Computed values

crystal; space group; functional; remark; formation energy per atom [eV per atom]
MgHg3Se2Te2; Cmm2; PBEsol; -; -0.36
monoclinic PbSn2MgTe4; P2/m; PET-MAD-S 1.6 (machine-learned potential); -; -0.49
orthorhombic In4Ni2LuY; Amm2; HSE06; -; -0.53
LaSc2O4; Cmcm; vdW-DF-cx; doubtful: it includes the strain energy of another functional's geometry; -3.63
monoclinic Al2Ru2Ce2C; C2/m; r²SCAN; doubtful: it includes the strain energy of another functional's geometry; -0.51
orthorhombic MnRbGeO4; Pna2_1; PBE+U; -; -2.03
cubic SnZn3O; Pm-3m; r²SCAN; -; -0.15
trigonal CaBa2S3; P-3m1; HSE06; -; -2.26